crystal & symmetry & system & method & remark & distance from the Cl atom to its nearest neighbour, Ge (charge -3) [Å] \\
\hline
cristobalite-like GeSe2 & I-42d & interstitial Cl & r2SCAN+rVV10 & this charge state isn't settled & 2.34 \\